Simulation summary

Task: estimate the HSE06 hybrid DFT result for interstitial Co in monoclinic HfO2 (P21/c) (charge +2, spin 1/2, about Ci symmetry, nucleus: O with 4 Hf at 2.16 to 2.27 Å, 2.61 Å from the atom with the most spin, mean of 2 alike).
Answer: isotropic part of the ¹⁷O hyperfine tensor -15.9 MHz, anisotropic ¹⁷O hyperfine coupling constant b (A∥ = a + 2b) -4.26 MHz, C_Q(¹⁷O) 1.21 MHz, electric field gradient asymmetry parameter 0.78, spin density integrated over the atom's Voronoi cell 0.024 electrons and s-orbital spin population in the atom's PAW sphere 0.002 electrons

Task: estimate the DD-PBE0 on HSE06 geometries result for an O interstitial in sapphire (Al2O3) (charge +2, spin 1, about C1 symmetry, nucleus: O with 4 Al at 1.88 to 2.02 Å, 3.48 Å from the atom with the most spin) (remark: a lower, rearranged state exists; the ground state is unsure).
Answer: isotropic part of the ¹⁷O hyperfine tensor -3.31 MHz, anisotropic ¹⁷O hyperfine coupling constant b (A∥ = a + 2b) -2.02 MHz, C_Q(¹⁷O) 2.34 MHz and spin density integrated over the atom's Voronoi cell 0.021 electrons

Task: estimate the r2SCAN on HSE06 geometries result for a defect pair of an O monovacancy and an As dopant on a Si site in alpha-quartz SiO2 (P3221) (charge 0, spin 1/2, about C1 symmetry, nucleus: O with 2 Si at 1.62 Å, 1.62 Å from the atom with the most spin, the lower in isotropic coupling's size of 2 such) (remark: in a test radical the isotropic part was over 25% off the all-electron value).
Answer: isotropic part of the ¹⁷O hyperfine tensor -54.3 MHz and anisotropic ¹⁷O hyperfine coupling constant b (A∥ = a + 2b) -9.18 MHz

Q: What does HSE06 hybrid DFT give for Cu on Zn's site next to a vacancy of Zn in wurtzite ZnO (P63mc) (charge -2, spin 1/2, about Cs symmetry, nucleus: O with 3 Zn at 1.95 to 1.96 Å and 1 Cu at 2.08 Å, 2.08 Å from the atom with the most spin, mean of 2 alike)?
A: The isotropic part of the ¹⁷O hyperfine tensor is -23.4 MHz, the anisotropic ¹⁷O hyperfine coupling constant b (A∥ = a + 2b) is -7.21 MHz, the C_Q(¹⁷O) is 0.75 MHz, the electric field gradient asymmetry parameter is 0.54, the spin density integrated over the atom's Voronoi cell is 0.036 electrons and the s-orbital spin population in the atom's PAW sphere is 0.003 electrons.

Q: What does r2SCAN on HSE06 geometries give for a defect pair of interstitial F and a F dopant on an O site in ZnGaInO4 (P2/m) (Ga and Zn ordered in rows, charge +2, spin 1, on the O site with 2 Ga and 2 Zn at a mean 1.99 Å, about C1 symmetry, nucleus: O with 1 Ga at 1.90 Å and 2 Zn at 2.00 Å, 6.61 Å from the atom with the most spin) (remark: the defect's images may have set the spin's place; in a test radical the isotropic part was over 25% off the all-electron value)?
A: The isotropic part of the ¹⁷O hyperfine tensor is -40.3 MHz and the anisotropic ¹⁷O hyperfine coupling constant b (A∥ = a + 2b) is -32.9 MHz.

Task: estimate the PBEsol on HSE06 geometries result for S on O's site in bixbyite In2O3 (Ia-3) (charge +3, spin 1/2, about C1 symmetry, nucleus: O with 4 In at 2.20 to 2.26 Å, 2.78 Å from the atom with the most spin) (remark: this charge is never the stable one).
Answer: isotropic part of the ¹⁷O hyperfine tensor -11.2 MHz, anisotropic ¹⁷O hyperfine coupling constant b (A∥ = a + 2b) -19.5 MHz, C_Q(¹⁷O) -1.81 MHz and spin density integrated over the atom's Voronoi cell 0.125 electrons

Q: What does PBEsol on HSE06 geometries give for N on O's site next to N on O's site in beta-Ga2O3 (C2/m) (charge -1, spin 1/2, on the O site with 3 Ga at a mean 1.87 Å and the O site with 3 Ga at a mean 1.87 Å, about C2h symmetry, nucleus: O with 3 Ga at 1.86 to 1.94 Å, 3.07 Å from the atom with the most spin, mean of 4 alike) (remark: this charge is never the stable one)?
A: The isotropic part of the ¹⁷O hyperfine tensor is -2.13 MHz, the anisotropic ¹⁷O hyperfine coupling constant b (A∥ = a + 2b) is -1.29 MHz, the C_Q(¹⁷O) is 5.18 MHz and the spin density integrated over the atom's Voronoi cell is 0.007 electrons.

Q: What does r2SCAN on HSE06 geometries give for Fe on Ti's site in anatase TiO2 (I41/amd) (charge +1, spin 3/2, about D2d symmetry, nucleus: O with 1 Fe at 1.85 Å and 2 Ti at 1.98 Å, 1.85 Å from the atom with the most spin, mean of 2 alike) (remark: a lower, rearranged state exists; in a test radical the isotropic part was over 25% off the all-electron value)?
A: The isotropic part of the ¹⁷O hyperfine tensor is -5.09 MHz and the anisotropic ¹⁷O hyperfine coupling constant b (A∥ = a + 2b) is -6.75 MHz.

Q: What does PBEsol on HSE06 geometries give for a N dopant on an O site in tetragonal rutile SnO2 (charge +3, spin 1, about C1 symmetry, nucleus: O with 1 N at 1.27 Å and 2 Sn at 2.30 to 2.31 Å, 1.27 Å from the atom with the most spin) (remark: this charge is never the stable one)?
A: The isotropic part of the ¹⁷O hyperfine tensor is -7.28 MHz, the anisotropic ¹⁷O hyperfine coupling constant b (A∥ = a + 2b) is 18.7 MHz, the C_Q(¹⁷O) is -7.91 MHz and the spin density integrated over the atom's Voronoi cell is 0.435 electrons.

Task: estimate the DD-PBE0 on HSE06 geometries result for an oxygen–germanium divacancy in rutile GeO2 (P42/mnm) (charge -1, spin 1/2, about Cs symmetry, nucleus: O with 2 Ge at 1.90 to 1.91 Å, with the most spin).
Answer: isotropic part of the ¹⁷O hyperfine tensor -50.6 MHz, anisotropic ¹⁷O hyperfine coupling constant b (A∥ = a + 2b) -133 MHz, C_Q(¹⁷O) -13.4 MHz and spin density integrated over the atom's Voronoi cell 0.891 electrons

Q: What does r2SCAN on HSE06 geometries give for an O monovacancy in monoclinic ZrO2 (charge +1, spin 1/2, on the O site with 3 Zr at a mean 2.09 Å, about C1 symmetry, nucleus: O with 4 Zr at 2.13 to 2.31 Å, 6.09 Å from the atom with the most spin) (remark: in a test radical the isotropic part was over 25% off the all-electron value)?
A: The isotropic part of the ¹⁷O hyperfine tensor is -13.5 MHz and the anisotropic ¹⁷O hyperfine coupling constant b (A∥ = a + 2b) is -1.45 MHz.

Q: What does DD-PBE0 on HSE06 geometries give for a magnesium divacancy in B1 MgO (charge -2, spin 1, about D2h symmetry, nucleus: O with 4 Mg at 2.04 to 2.11 Å, with the most spin, mean of 2 alike)?
A: The isotropic part of the ¹⁷O hyperfine tensor is -24.0 MHz, the anisotropic ¹⁷O hyperfine coupling constant b (A∥ = a + 2b) is -63.9 MHz, the C_Q(¹⁷O) is -16.3 MHz and the spin density integrated over the atom's Voronoi cell is 0.867 electrons.

Q: What does PBEsol on HSE06 geometries give for Al on Si's site in HfSiO4 (I41/amd) (charge 0, spin 1/2, about Cs symmetry, nucleus: O with 1 Si at 1.63 Å and 2 Hf at 2.11 to 2.30 Å, 2.79 Å from the atom with the most spin, mean of 2 alike) (remark: a lower, rearranged state exists)?
A: The isotropic part of the ¹⁷O hyperfine tensor is -2.23 MHz, the anisotropic ¹⁷O hyperfine coupling constant b (A∥ = a + 2b) is -6.36 MHz, the C_Q(¹⁷O) is 2.29 MHz and the spin density integrated over the atom's Voronoi cell is 0.039 electrons.

Q: What does PBEsol on HSE06 geometries give for a C dopant on an O site in ZrHfO4 (Pc) (polar orthorhombic phase, Hf and Zr in alternate (001) planes, charge -1, spin 1/2, on the O site with 2 Hf and 2 Zr at a mean 2.19 Å, about C1 symmetry, nucleus: O with 2 Hf at 2.13 to 2.23 Å and 2 Zr at 2.17 to 2.28 Å, 2.55 Å from the atom with the most spin) (remark: this charge is never the stable one)?
A: The isotropic part of the ¹⁷O hyperfine tensor is -17.7 MHz, the anisotropic ¹⁷O hyperfine coupling constant b (A∥ = a + 2b) is -9.40 MHz, the C_Q(¹⁷O) is 1.11 MHz and the spin density integrated over the atom's Voronoi cell is 0.064 electrons.